crystal	symmetry	system	theory	remark	result
(1̄11)-oriented monoclinic HfO₂ after surface hydroxylation (2.3 × 10¹⁴ terminal and 2.3 × 10¹⁴ bridging OH groups/cm²)	-	O atom (bonded to C, and to Hf of the surface) of intact adsorbed CF3COOH, 0.76 nm⁻² coverage	PBEsol ΔSCF on r2SCAN+rVV10 geometries	not checked against measurements; at best metastable, as a reacted form is lower; a bond of the surface opens	O 1s core-level shift with respect to C-bound O in gaseous CF₃COOH -3.11 eV
clean Mo(110)	-	O atom (in CO; bonded to C, and to 2 Mo of the surface; one of 2 alike) of the adsorbed product of the step Co(C5H5)(CO)* → Co(C5H5)* + CO* (earlier: CoCp(CO)2 dissociates at its bond to CO), 0.89 nm⁻² coverage	r2SCAN ΔSCF on r2SCAN+rVV10 geometries	not checked against measurements; the product may have lower forms	core-level O 1s binding-energy shift (relative to O bonded to C in gaseous CoCp(CO)2, after adding the adsorbate-free surface's work function) -2.79 eV; initial-state part of the O 1s shift (relative to O bonded to C in gaseous CoCp(CO)2, after adding the adsorbate-free surface's work function) 0.51 eV; final-state (screening) part of the O 1s shift (relative to O bonded to C in gaseous CoCp(CO)2, after adding the adsorbate-free surface's work function) -3.30 eV
amorphous InGaZnO4 (cooled at 270 K/ps)	-	O atom (neighbours Ga at 1.86 Å (which has 4 O), In at 2.15 Å (6 O), In at 2.35 Å (6 O), In at 2.45 Å (6 O)), defect-free, quenched sample 1	HSE06 ΔSCF on r2SCAN geometries	not checked against measurements; a learned potential made the glass	O 1s core-level shift (CLS) from the mean O binding energy in the pristine film 0.08 eV
HfSiO4	I41/amd	vacancy of Si, charge -4, atom: O with 2 Hf at 1.93 to 1.97 Å, 1.7 Å from the defect	r2SCAN ΔSCF	such values missed their lab check	O 1s core-level shift (CLS) referenced to the ideal bulk crystal -3.26 eV; initial-state contribution to the O 1s core-level shift relative to the perfect crystal -2.70 eV; final-state term of the O 1s CLS (referenced to the defect-free bulk) -0.56 eV
a-HfO₂-coated a-In₃GaZn₂O₈	-	O atom (bonded to 1 H at 0.98 Å, 1 Ga at 1.93 Å and 1 In at 2.24 Å; bonded to the added H; 6.1 Å into the amorphous In3GaZn2O8 from the interface) at Sn on In's site with added H (charge +2; 4.4 Å into the amorphous In3GaZn2O8 from the interface) in a stack	r2SCAN ΔSCF on HSE06 geometries	atoms' shifts narrowly missed their lab check; one small model of the interface	O 1s core-level shift relative to the same atom in the defect-free structure 2.59 eV
Ru(0001), with a full layer of H in fcc hollows	-	O atom (in HO4Ru; bonded to H and Ru) of reacted RuO4 (turned into HO4Ru (with H from the slab, on Ru)), coverage 0.99 per nm²	PBEsol ΔSCF on r2SCAN+rVV10 geometries	not checked against measurements; other products may be lower	O 1s XPS chemical shift referenced to O bonded to Ru in the free RuO₄ molecule after addition of the adsorbate-free surface's work function -3.67 eV
corundum (Al₂O₃)	-	Ge-vacancy pair (Ge_Al–Vac_Al), charge -2, atom: O with 3 Al at 1.76 to 1.84 Å, 2.1 Å from the defect	r2SCAN ΔSCF	such values missed their lab check	O 1s core-level shift (CLS) referenced to the ideal bulk crystal -1.67 eV; initial-state contribution to the O 1s core-level shift relative to the perfect crystal -1.87 eV; final-state term of the O 1s CLS (referenced to the defect-free bulk) 0.20 eV
amorphous In-Ga-Zn-O (In:Ga:Zn = 1:3:6)	-	O atom (of a hydroxyl; neighbours Zn at 2.02 Å (which has 5 O), Zn at 2.08 Å (4 O), In at 2.41 Å (3 O); H at 0.976 Å; 0.98 Å from the defect) at interstitial H (charge -1; as a hydroxyl; nearest metals Zn at 2.4 Å, Zn at 2.4 Å, In at 2.6 Å, Zn at 2.7 Å and Zn at 2.7 Å)	r2SCAN ΔSCF	a learned potential made the glass; metals trap two of the electrons, and in HSE06 such forms are almost never as stable as charge +1; without the cell's charged background, about 0.2 eV higher per unit of positive charge	O 1s core-level shift (CLS) from the mean O binding energy in the pristine film 1.19 eV
amorphous SiO2 on amorphous InGaZnO4 (model 2)	-	O atom (bonded to 2 Si at 1.59 to 1.62 Å with an angle of 133°; 4.9 Å from the defect's centre; 4.7 Å into the amorphous SiO2 from the interface) at an O vacancy (charge 0; 4.4 Å into the amorphous SiO2 from the interface) in a stack	PBEsol ΔSCF on HSE06 geometries	atoms' shifts narrowly missed their lab check; one small model of the interface	O 1s core-level shift relative to the same atom in the defect-free structure 0.03 eV; O 1s chemical shift due to initial-state effects, relative to the same atom in the defect-free system 0.03 eV; final-state contribution to the O 1s core-level shift relative to the same atom without the defect 0.00 eV
pristine (1̄11) facet of m-ZrO₂	-	O atom (bonded to H and C, and to Zr of the surface; donating an H bond to O) of intact adsorbed iPrOH, 0.75 nm⁻² coverage	r2SCAN ΔSCF on r2SCAN+rVV10 geometries	not checked against measurements	core-level O 1s binding-energy shift (relative to O bonded to H and C in gaseous iPrOH) -0.94 eV; initial-state part of the O 1s shift (relative to O bonded to H and C in gaseous iPrOH) 1.23 eV; final-state (screening) part of the O 1s shift (relative to O bonded to H and C in gaseous iPrOH) -2.17 eV
model 2 of the SiO₂/Si(110) interface	-	O atom (bonded to 2 Si at 1.63 Å with an angle of 151°; 3.5 Å from the defect's centre; 0.1 Å into the amorphous SiO2 from the interface) at a Si dangling bond (backed by three Si, a centre of the Pb family) (charge +1; 1.5 Å into the Si from the interface) in a stack	r2SCAN ΔSCF on HSE06 geometries	atoms' shifts narrowly missed their lab check; one small model of the interface	O 1s core-level shift relative to the same atom in the defect-free structure 0.32 eV
In₂O₃ in the amorphous phase	-	O atom (of a hydroxyl; neighbours In at 2.24 Å (which has 6 O), In at 2.27 Å (6 O); H at 0.985 Å; 0.99 Å from the defect) at interstitial H (charge -1; as a hydroxyl; nearest metals In at 2.6 Å, In at 2.7 Å, In at 3.0 Å, In at 3.1 Å and In at 3.2 Å)	LAK ΔSCF on r2SCAN geometries	a learned potential made the glass; it may ionize in a larger cell; metals trap two of the electrons, and in HSE06 such forms are almost never as stable as charge +1; includes a lasting rearrangement of the glass; without the cell's charged background, about 0.2 eV higher per unit of positive charge	O 1s core-level shift (CLS) from the mean O binding energy in the pristine film 1.48 eV
diamond cubic Si	Fd-3m	Zn on Si's site next to interstitial O, charge 0, atom: O with 2 Si at 1.73 Å and 1 Zn at 2.05 Å, part of the defect	r2SCAN ΔSCF	such values missed their lab check; one k-point can split like atoms by about 0.3 eV	O 1s core-level binding energy shift relative to interstitial O in charge state 0 0.68 eV; O 1s BE shift due to initial-state effects, relative to the O_i defect at q = 0 1.13 eV; final-state relaxation contribution to the O 1s BE shift (reference: O interstitial at charge 0) -0.45 eV
amorphous In-Ga-Zn oxide (In:Ga:Zn = 1:3:2)	-	hydroxyl's O at an O vacancy holding two H (charge +2)	r2SCAN ΔSCF	a learned potential made the glass; without the cell's charged background, about 0.2 eV higher per unit of positive charge; some sites include a lasting rearrangement of the glass	mean shift in O 1s core-electron binding energy (ΔCEBE) across 6 sites, measured from the oxygen average in the defect-free film 1.65 eV; XPS binding-energy shift of O 1s from the oxygen average in the defect-free film (lowest value among 6 sites) 1.03 eV; O 1s BE shift vs. the defect-free film's O mean (highest of 6 sites) 2.32 eV
ZrO₂ on Si(001) with an interfacial SiO₂ layer	-	O atom (bonded to 2 Si at 1.61 to 1.63 Å with an angle of 147°; 2.6 Å into the amorphous SiO2 from the Si/SiO2 interface at the channel's lower face) in a stack	PBEsol ΔSCF on HSE06 geometries	atoms' shifts narrowly missed their lab check; one small model of the interface	ΔEB(O 1s) relative to the average inside the amorphous SiO₂ on the upper channel face -0.02 eV; initial-state part of ΔEB(O 1s) w.r.t. the mean EB of interior sites in the amorphous SiO₂ atop the channel 0.02 eV; screening contribution to the O 1s binding-energy shift, referenced to the average inside the amorphous SiO₂ on top of the channel -0.04 eV
β-Ga₂O₃	C2/m, #12	Mg-H pair (Mg_Ga–Hᵢ), charge 0, on the Ga site with 6 O at 1.94 to 2.07 Å, atom: O with 1 H at 0.98 Å, 2 Ga at 1.91 to 2.09 Å and 1 Mg at 2.19 Å, 1.0 Å from the defect	r2SCAN ΔSCF	such values missed their lab check	O 1s XPS chemical shift vs. the equivalent site in the defect-free crystal 2.05 eV; O 1s XPS chemical shift vs. the mean of all oxygen sites in the defect-free crystal 1.83 eV; initial-state O 1s binding-energy shift with respect to the corresponding site in the pristine crystal 1.46 eV; final-state relaxation contribution to the O 1s BE shift from the perfect-lattice value at the same site 0.59 eV
amorphous Al2O3 on amorphous InGaZnO4	-	O atom (bonded to 1 Al at 1.82 Å and 2 Ga at 1.84 to 1.89 Å; 0.3 Å into the amorphous InGaZnO4 from the interface) in a stack	r2SCAN ΔSCF on HSE06 geometries	atoms' shifts narrowly missed their lab check; one small model of the interface	O 1s binding energy shift relative to the average inside the amorphous InGaZnO₄ 0.05 eV
a-InZnO (In:Zn = 1:5)	-	O atom (of a hydroxyl; neighbours Zn at 2.04 Å (which has 5 O), In at 2.14 Å (5 O), Zn at 2.14 Å (4 O); H at 1.017 Å; 1.02 Å from the defect) at interstitial H (charge -1; as a hydroxyl; nearest metals Zn at 2.3 Å, Zn at 2.3 Å, In at 2.5 Å, Zn at 2.6 Å and Zn at 2.6 Å)	LAK ΔSCF on r2SCAN geometries	a learned potential made the glass; it may ionize in a larger cell; metals trap two of the electrons, and in HSE06 such forms are almost never as stable as charge +1; includes a lasting rearrangement of the glass; without the cell's charged background, about 0.2 eV higher per unit of positive charge	O 1s core-level shift (CLS) from the mean O binding energy in the pristine film 1.33 eV
dried amorphous SiO₂ surface with strained, exposed Si and a free OH density of 1.4 nm⁻²	-	O atom (in C5H9O2; bonded to C, and to Si of the surface) of reacted tBuCOOH (split into C5H9O2 (on Si) and H (on O)), 0.69 nm⁻² coverage	PBEsol ΔSCF on r2SCAN+rVV10 geometries	not checked against measurements; one small patch, and a learned potential made the glass; the surface is metastable, as it has a lower form; other products may be lower	core-level O 1s binding-energy shift (relative to O bonded to C in gaseous tBuCOOH) 1.12 eV
beta-Si3N4	P63/m	O on N's site next to interstitial O, charge -1, on the N site with 3 Si at 1.73 Å, atom: O with 2 Si at 1.61 to 1.93 Å, part of the defect	HSE06 ΔSCF on r2SCAN geometries	such values missed their lab check	O 1s core-level binding energy shift relative to substitutional O on the N site in charge state +1 -4.88 eV
amorphous In-Ga-Zn-O (In:Ga:Zn = 4:2:3)	-	O atom (of a hydroxyl; neighbours In at 2.14 Å (which has 5 O), In at 2.22 Å (6 O); H at 0.974 Å; 0.97 Å from the defect) at interstitial H (charge -1; as a hydroxyl; nearest metals In at 2.6 Å, In at 2.7 Å, In at 3.0 Å, Zn at 3.0 Å and In at 3.2 Å)	LAK ΔSCF on r2SCAN geometries	a learned potential made the glass; metals trap two of the electrons, and in HSE06 such forms are almost never as stable as charge +1; without the cell's charged background, about 0.2 eV higher per unit of positive charge	O 1s core-level shift (CLS) from the mean O binding energy in the pristine film 1.27 eV
anatase (TiO₂)	-	vanadium dopant on a Ti site, charge +1, atom: O with 1 V at 1.79 Å and 2 Ti at 2.04 to 2.09 Å, 1.8 Å from the defect	PBEsol ΔSCF on r2SCAN geometries	such values missed their lab check	O 1s core-level shift (CLS) referenced to the ideal bulk crystal 0.21 eV
a-Hf₀.₅Zr₀.₅O₂-coated a-SiO₂	-	O atom (bonded to 2 Si at 1.63 Å with an angle of 130°; 5.9 Å into the amorphous SiO2 from the interface) in a stack	HSE06 ΔSCF	atoms' shifts narrowly missed their lab check; one small model of the interface; includes this model's interface dipole	O 1s binding energy shift relative to the average inside the amorphous Hf₀.₅Zr₀.₅O₂ 2.00 eV
rutile GeO₂	-	Y dopant on a Ge site (Y_Ge), charge -1, atom: O with 2 Ge at 1.82 Å and 1 Y at 2.13 Å, 2.1 Å from the defect	HSE06 ΔSCF on r2SCAN geometries	such values missed their lab check	O 1s core-level shift (CLS) referenced to the ideal bulk crystal -1.11 eV
HfO2/SiO2 on Si(001)	-	O atom (bonded to 3 Hf at 2.08 to 2.16 Å; 4.3 Å into the amorphous HfO2 from the SiO2/HfO2 interface nearest the channel's upper face) in a stack	HSE06 ΔSCF	atoms' shifts narrowly missed their lab check; one small model of the interface; includes this model's interface dipole	ΔEB(O 1s) relative to the average inside the amorphous SiO₂ on the upper channel face -1.62 eV
bare Ir(111)	-	O atom (bonded to H and C, and to Ir of the surface) of intact adsorbed iPrOH, coverage 0.98 per nm²	r2SCAN ΔSCF on r2SCAN+rVV10 geometries	not checked against measurements	core-level O 1s binding-energy shift (relative to O bonded to H and C in gaseous iPrOH, after adding the adsorbate-free surface's work function) -0.39 eV; initial-state part of the O 1s shift (relative to O bonded to H and C in gaseous iPrOH, after adding the adsorbate-free surface's work function) 2.89 eV; final-state (screening) part of the O 1s shift (relative to O bonded to H and C in gaseous iPrOH, after adding the adsorbate-free surface's work function) -3.28 eV
amorphous In-Ga-Zn-O (In:Ga:Zn = 3:1:2)	-	O atom (neighbours Zn at 1.90 Å (which has 4 O), In at 2.11 Å (4 O), In at 2.17 Å (6 O), In at 2.29 Å (5 O); 2.57 Å from the defect) at an O vacancy holding two H (charge 0; as two H on metals; the missing O was bonded to 2 In and 1 Ga; nearest metals Ga at 1.8 Å, In at 2.1 Å, In at 2.4 Å, Ga at 3.4 Å and Zn at 3.5 Å)	HSE06 ΔSCF on r2SCAN geometries	not checked against measurements; a learned potential made the glass	O 1s core-level shift (CLS) from the mean O binding energy in the pristine film -0.25 eV
diamond (C)	-	O-O pair (O_C–O_C), charge -2, atom: O with 2 C at 1.36 to 1.37 Å, part of the defect	PBEsol ΔSCF on r2SCAN geometries	such values missed their lab check	O 1s core-level binding energy shift relative to interstitial O in charge state 0 -2.04 eV
amorphous In-Ga-Zn-O (In:Ga:Zn = 1:1:4)	-	O atom (of those within 4 Å) whose 1s level changes most at an O vacancy (charge +2)	r2SCAN ΔSCF	not checked against measurements; a learned potential made the glass; without the cell's charged background, about 0.2 eV higher per unit of positive charge; some sites include a lasting rearrangement of the glass	mean shift in O 1s core-electron binding energy (ΔCEBE) across 16 sites, measured from the oxygen average in the defect-free film 0.36 eV; XPS binding-energy shift of O 1s from the oxygen average in the defect-free film (lowest value among 16 sites) -0.69 eV; O 1s BE shift vs. the defect-free film's O mean (highest of 16 sites) 1.28 eV; O 1s XPS binding-energy shift from the element's average in the defect-free film (mean over the 4 sites with a bonding environment of 1 In, 1 Ga and 1 Zn) 0.32 eV; mean O 1s core-level binding-energy shift over the 3 sites bonded to 4 Zn (relative to the O mean in the defect-free film) 0.46 eV
wurtzite ZnO	P6₃mc, #186	interstitial H atom (Hᵢ), charge +1, atom: O with 1 H at 0.97 Å and 3 Zn at 2.05 Å, 1.0 Å from the defect	HSE06 ΔSCF on r2SCAN geometries	such values missed their lab check; r2SCAN's shift here is over 25% off that measured for like bonds	O 1s core-level shift (CLS) referenced to the ideal bulk crystal 2.50 eV
a-InGaO (In:Ga = 3:1)	-	O atom (of a hydroxyl; neighbours In at 2.18 Å (which has 6 O), In at 2.21 Å (5 O), In at 2.24 Å (6 O); H at 0.988 Å; 0.99 Å from the defect) at interstitial H (charge +1; as a hydroxyl; nearest metals In at 2.5 Å, In at 2.6 Å, In at 2.8 Å, In at 2.9 Å and In at 2.9 Å)	r2SCAN ΔSCF	a learned potential made the glass; without the cell's charged background, about 0.2 eV higher per unit of positive charge	O 1s core-level shift (CLS) from the mean O binding energy in the pristine film 1.74 eV
clean Cu(111)	-	O atom (bonded to H, and to 3 Cu of the surface) of intact adsorbed OH, 1.14 nm⁻² coverage	RPBE ΔSCF on r2SCAN+rVV10 geometries	not checked against measurements	EB(O 1s) + Φ(adsorbate-free surface) − EB(O 1s of O bonded to 2 H in gas-phase H₂O) -4.12 eV